| formula | space group | system | theory | remark | formation energy [eV per atom] |
|---|---|---|---|---|---|
| potassium barium bismuth oxide (KBa2BiO5) | Immm | - | DFT (PBEsol) | - | -1.94 |
| Ti6Al2PN | C2/m | - | DFT-LDA | doubtful: it includes the strain energy of another functional's geometry | -0.87 |
| Fe2Co3Ni2 | R3m | - | r2SCAN meta-GGA | - | 0.00 |
| PdYBC | P4/nmm | - | DFT-LDA | doubtful: it includes the strain energy of another functional's geometry | -0.57 |
| BSiGeP | P-4 | - | DFT (PBEsol) | - | -0.09 |
| Mg-Ti-Ir-Al compound MgTiIrAl | F-43m | - | DFT (PBEsol) | - | -0.64 |
| Sc-Ru-Al compound Sc3Ru2Al | P4/mmm | - | r2SCAN+SOC | - | -0.64 |
| Rb2LiCrI6 | P-3m1 | - | r2SCAN meta-GGA | - | -1.37 |
| spinel MgGa2O4 | Fd-3m | - | DFT (PBEsol) | - | -2.25 |
| Ti-Ir-Cu-Al compound TiIrCuAl | F-43m | - | DFT (PBEsol) | - | -0.65 |
| Ta-Nb-Ir-Al compound Ta3NbIr2Al6 | P3m1 | - | DFT (PBEsol) | - | -0.58 |
| TiRb2Br4Cl2 | I4/mmm | - | r2SCAN meta-GGA | - | -1.93 |
| TaVCo10Cu4 | Cmmm | - | DFT (PBEsol) | doubtful | 0.03 |
| Au-Cu compound Au4Cu3 | I4/mmm | - | optPBE-vdW | doubtful: it includes the strain energy of another functional's geometry | -0.02 |
| Ni6CuAl5 | Immm | - | r2SCAN meta-GGA | doubtful: it includes the strain energy of another functional's geometry | -0.59 |
| silver tin arsenide (AgSn2As3) | Cc | - | PET-OMat-S (machine-learned potential) | - | -0.02 |
| ordered NiSe1.5S0.5 | C2/m | nanosheet, 1-layer | r2SCAN+rVV10 | doubtful: it includes the strain energy of another functional's geometry | -0.26 |
| hafnium zirconium titanium telluride (Hf2ZrTiTe8) | C2/m | nanosheet, 1-layer | r2SCAN+rVV10 | - | -0.86 |
| Al2Ga3N3As2 | Cm | - | r2SCAN meta-GGA | - | -0.56 |
| La2ScGe2 | P4/mbm | - | PET-OMat-S (machine-learned potential) | - | -0.79 |
| platinum germanide (Pt8Ge) | I4/mmm | - | PET-MAD-S 1.6 (machine-learned potential) | - | -0.09 |
| titanium niobium germanide (TiNb2Ge6) | C222 | - | optB88-vdW | doubtful: it includes the strain energy of another functional's geometry | -0.25 |
| Sb2SeTe2 | P-1 | - | PET-OMAD-S+D3(BJ) (machine-learned potential) | - | -0.16 |
| CaSrSi2N2 | P2_1/m | - | PET-OMat-S (machine-learned potential) | - | -0.79 |
| Ti-V-Pt compound Ti3V3Pt2 | R32 | - | vdW-DF-cx | - | -0.59 |
| Mg-In-Ga compound Mg6In2Ga | Immm | - | MACE-MPA-0 (machine-learned potential) | - | -0.07 |
| Hf-Ta-Fe compound Hf3TaFe4 | P4/mmm | - | r2SCAN+rVV10 | doubtful: it includes the strain energy of another functional's geometry | -0.11 |
| Ag-Rh-Al-Cu compound AgRhAl4Cu4 | P4/m | - | DFT (PBEsol) | - | -0.39 |
| Ir-Co-Al compound IrCo2Al | P4/mmm | - | HSE06 hybrid DFT | doubtful: it includes the strain energy of another functional's geometry | 0.17 |
| Ni2AsPO8 | Imm2 | - | DFT-LDA | doubtful: it includes the strain energy of another functional's geometry | -1.47 |
| Ta2Ti | P63/mmc | - | DFT (PBEsol) | - | 0.16 |
| Ba2GeBi2 | C2/m | - | r2SCAN+D3(BJ) | doubtful: it includes the strain energy of another functional's geometry | -0.81 |